Compound, Space group, Method, Result
tetragonal Zn4MnTe4Se, I-4, r²SCAN+rVV10, per-atom electron population of the occupied Te(5p) states 5.0; occupied Te 5p band centre relative to the VBM -2.33 eV; per-atom electron population of the occupied Se(4p) states 5.1; occupied Se 4p band centre relative to the VBM -2.99 eV
triclinic Bi6CdNb3O18, P1, r2SCAN, per-atom electron population of the occupied Bi(6s) states 1.7; occupied Bi 6s band centre relative to the VBM -8.00 eV; per-atom electron population of the occupied Bi(6p) states 1.3; occupied Bi 6p band centre relative to the VBM -3.43 eV; per-atom electron population of the occupied Cd(4d) states 9.9; occupied Cd 4d band centre relative to the VBM -6.48 eV
Y6SbP2Te3, C2/m, r²SCAN+rVV10, "per-atom electron population of the occupied Y(4d) states 2.1; per-atom electron population of the occupied Sb(5s) states 1.5; antimony 5s band centre (filled states only, Fermi level at zero) -9.85 eV; per-atom electron population of the occupied Sb(5p) states 3.9; antimony 5p band centre (filled states only, Fermi level at zero) -2.87 eV; per-atom electron population of the occupied P(3p) states 4.0"
CuPt-ordered InGaSb2, R3m, r²SCAN+rVV10, "per-atom electron population of the occupied In(5s) states 1.1; indium 5s band centre (filled states only, Fermi level at zero) -6.15 eV; per-atom electron population of the occupied In(5p) states 1.9; per-atom electron population of the occupied Ga(4s) states 1.2; gallium 4s band centre (filled states only, Fermi level at zero) -6.96 eV; per-atom electron population of the occupied Ga(4p) states 2.0"
monoclinic Rb2CdP2Se6, P2_1/c, r²SCAN+rVV10, per-atom electron population of the occupied Rb(4p) states 6.0; occupied Rb 4p band centre relative to the VBM -10.50 eV; per-atom electron population of the occupied Cd(4d) states 10; occupied Cd 4d band centre relative to the VBM -7.99 eV; per-atom electron population of the occupied P(3p) states 3.0; per-atom electron population of the occupied Se(4p) states 4.7
orthorhombic Ac3As2Se, Immm, r²SCAN+rVV10, "per-atom electron population of the occupied Ac(6d) states 2.0; per-atom electron population of the occupied Ac(5f) states 0.4; actinium 5f band centre (filled states only, Fermi level at zero) -3.33 eV; per-atom electron population of the occupied As(4s) states 1.5; arsenic 4s band centre (filled states only, Fermi level at zero) -10.48 eV; per-atom electron population of the occupied As(4p) states 3.8"
monoclinic Ti6Ni5Zn, C2/m, r2SCAN, "per-atom electron population of the occupied Ti(3d) states 3.0; titanium 3d band centre (filled states only, Fermi level at zero) -1.99 eV; per-atom electron population of the occupied Ni(3d) states 8.8; nickel 3d band centre (filled states only, Fermi level at zero) -2.46 eV; per-atom electron population of the occupied Zn(3d) states 9.9; zinc 3d band centre (filled states only, Fermi level at zero) -7.47 eV"
orthorhombic Ho6Co2Ga, Immm, r2SCAN, "per-atom electron population of the occupied Ga(4p) states 2.6; gallium 4p band centre (filled states only, Fermi level at zero) -1.71 eV"
C4H5N2O3P, P21/c, r²SCAN+rVV10, per-atom electron population of the occupied C(2p) states 2.8; occupied C 2p band centre relative to the VBM -5.20 eV; per-atom electron population of the occupied H(1s) states 0.6; occupied H 1s band centre relative to the VBM -6.43 eV; per-atom electron population of the occupied P(3p) states 1.4; occupied P 3p band centre relative to the VBM -5.98 eV
rhombohedral Tl3SbS3, R3m, r²SCAN+rVV10, per-atom electron population of the occupied Tl(6s) states 1.8; occupied Tl 6s band centre relative to the VBM -4.31 eV; per-atom electron population of the occupied Tl(6p) states 1.1; per-atom electron population of the occupied Sb(5s) states 1.7; occupied Sb 5s band centre relative to the VBM -8.40 eV; per-atom electron population of the occupied Sb(5p) states 2.5
tetragonal Ca2Rh5InGe2, P4/mbm, r2SCAN, "per-atom electron population of the occupied Ge(4s) states 1.4; germanium 4s band centre (filled states only, Fermi level at zero) -9.68 eV; per-atom electron population of the occupied Ge(4p) states 2.8; germanium 4p band centre (filled states only, Fermi level at zero) -3.94 eV"
Rb3K3MgI8, R-3m, r²SCAN+rVV10, per-atom electron population of the occupied Rb(4p) states 6.0; occupied Rb 4p band centre relative to the VBM -9.50 eV; per-atom electron population of the occupied K(3p) states 6.0; occupied K 3p band centre relative to the VBM -12.36 eV; per-atom electron population of the occupied I(5p) states 5.7; occupied I 5p band centre relative to the VBM -0.68 eV
cubic ZrRuPdIn, F-43m, r2SCAN, "per-atom electron population of the occupied Zr(4d) states 2.8; zirconium 4d band centre (filled states only, Fermi level at zero) -2.87 eV; per-atom electron population of the occupied Ru(4d) states 7.5; ruthenium 4d band centre (filled states only, Fermi level at zero) -2.12 eV; per-atom electron population of the occupied Pd(4d) states 9.2; palladium 4d band centre (filled states only, Fermi level at zero) -3.94 eV"
trigonal Sr3OS2, P-3m1, r2SCAN, per-atom electron population of the occupied O(2p) states 5.4; occupied O 2p band centre relative to the VBM -1.21 eV; per-atom electron population of the occupied S(3p) states 5.4; occupied S 3p band centre relative to the VBM -1.17 eV
triclinic VMoO5 (vanadyl molybdate), P1, r²SCAN+U+rVV10, per-atom electron population of the occupied V(3d) states 3.0; occupied V 3d band centre relative to the VBM -3.88 eV; per-atom electron population of the occupied Mo(4d) states 3.3; occupied Mo 4d band centre relative to the VBM -5.79 eV; per-atom electron population of the occupied O(2p) states 4.7; occupied O 2p band centre relative to the VBM -4.20 eV
tetragonal Ti3P, P4_2/n, r2SCAN, "per-atom electron population of the occupied Ti(3d) states 3.0; titanium 3d band centre (filled states only, Fermi level at zero) -1.42 eV; per-atom electron population of the occupied P(3p) states 3.9; phosphorus 3p band centre (filled states only, Fermi level at zero) -4.39 eV"